First-principles data

## Al6P2AsSb3 (P3m1, no. 156), +3% biaxial strain in the (11-20) plane
r2SCAN results
strain perpendicular to the (11-20) plane: -1.542 %

## Zr3C2 (P-3m1, no. 164), -1.5% biaxial strain in the (11-20) plane
r2SCAN results
strain perpendicular to the (11-20) plane: 0.811 %

## SrSnV2O8 (P-3m1, no. 164), -1.5% biaxial strain in the (11-20) plane
r2SCAN results
strain perpendicular to the (11-20) plane: 1.261 %

## RbLaSnBr6 (P312, no. 149), +1% biaxial strain in the (11-20) plane
r2SCAN results
strain perpendicular to the (11-20) plane: -1.106 %

## Ga3VO7 (R3m, no. 160), -1% biaxial strain in the (11-20) plane
r2SCAN results
strain perpendicular to the (11-20) plane: 1.080 %

## Hg4Se3Te (R3m), +2.4% biaxial strain in the (11-20) plane
r2SCAN results
strain perpendicular to the (11-20) plane: -2.356 %

## SrNiAuCd (R3m, no. 160), +1.5% biaxial strain in the (11-20) plane
r2SCAN results
strain perpendicular to the (11-20) plane: -1.456 %

## BaSrAsI (R3m, no. 160), -1.6% biaxial strain in the (11-20) plane
HSE06 results
strain perpendicular to the (11-20) plane: 1.011 %

## wurtzite GaAs (P63mc), -1% biaxial strain in the (11-20) plane
r2SCAN results
strain perpendicular to the (11-20) plane: 0.567 %

## h-magnesium monoxide (P63/mmc, no. 194), -0.75% biaxial strain in the (11-20) plane
r2SCAN results
strain perpendicular to the (11-20) plane: 0.825 %

## NiAs-type PtSn (P63/mmc), +1.6% biaxial strain in the (11-20) plane
r2SCAN results
strain perpendicular to the (11-20) plane: -1.953 %

## MgCd3Zn2Se6 (P3m1), +1.6% biaxial strain in the (11-20) plane
HSE06 results
strain perpendicular to the (11-20) plane: -1.485 %

## In7Sn2 (P-31m, no. 162), +1.6% biaxial strain in the (11-20) plane
r2SCAN results
strain perpendicular to the (11-20) plane: -1.127 %

## Co3N (tricobalt nitride) (P6322, no. 182), -2.25% biaxial strain in the (11-20) plane
PBEsol results
strain perpendicular to the (11-20) plane: 2.386 %

## HgTe (mercury(II) telluride) (P3221, no. 154), -2% biaxial strain in the (11-20) plane
HSE06 results
strain perpendicular to the (11-20) plane: 0.838 %

## Pt2NiAl3 (R3m, no. 160), -0.5% biaxial strain in the (11-20) plane
r2SCAN results
strain perpendicular to the (11-20) plane: 0.715 %

## MgHgZnSe3 (P3m1, no. 156), -2% biaxial strain in the (11-20) plane
HSE06 results
strain perpendicular to the (11-20) plane: 1.883 %

## corundum-type diindium trioxide (R-3c, no. 167), -0.75% biaxial strain in the (11-20) plane
r2SCAN results
strain perpendicular to the (11-20) plane: 0.692 %

## MgIr2Sn2 (P-3m1, no. 164), -0.75% biaxial strain in the (11-20) plane
r2SCAN results
strain perpendicular to the (11-20) plane: 0.736 %

## Zr2Se (P63/mmc, no. 194), +1% biaxial strain in the (11-20) plane
r2SCAN results
strain perpendicular to the (11-20) plane: -0.901 %

## hexagonal-diamond germanium, +1.2% biaxial strain in the (11-20) plane
r2SCAN results
strain perpendicular to the (11-20) plane: -0.410 %

## KInO2 (P63/mmc, no. 194), -1% biaxial strain in the (11-20) plane
r2SCAN results
strain perpendicular to the (11-20) plane: 0.664 %

## B4 magnesium selenide, +1.2% biaxial strain in the (11-20) plane
r2SCAN results
strain perpendicular to the (11-20) plane: -1.153 %

## CrRh2 (P63/mmc, no. 194), +2% biaxial strain in the (11-20) plane
r2SCAN results
strain perpendicular to the (11-20) plane: -0.990 %

## Ba2AgCu (R3m), -1% biaxial strain in the (11-20) plane
r2SCAN results
strain perpendicular to the (11-20) plane: 0.657 %

## Sn2GeSe3 (P3m1, no. 156), -1.6% biaxial strain in the (11-20) plane
PBEsol results
strain perpendicular to the (11-20) plane: 1.013 %

## AgAlS2 (silver thioaluminate) (P3m1, no. 156), +0.75% biaxial strain in the (11-20) plane
PBEsol results
strain perpendicular to the (11-20) plane: -0.585 %

## Na2ThAs2 (P-3m1, no. 164), +2.4% biaxial strain in the (11-20) plane
HSE06 results
strain perpendicular to the (11-20) plane: -1.212 %

## AlB2N3 (P3m1, no. 156), -1% biaxial strain in the (11-20) plane
r2SCAN results
strain perpendicular to the (11-20) plane: 0.474 %

## KLiPdCl6 (P312, no. 149), -2.4% biaxial strain in the (11-20) plane
r2SCAN results
strain perpendicular to the (11-20) plane: 2.308 %

## CdZn2S3 (P3m1, no. 156), +1.6% biaxial strain in the (11-20) plane
PBEsol results
strain perpendicular to the (11-20) plane: -1.325 %

## Sc2N (P63mc, no. 186), +3.6% biaxial strain in the (11-20) plane
r2SCAN results
strain perpendicular to the (11-20) plane: -1.342 %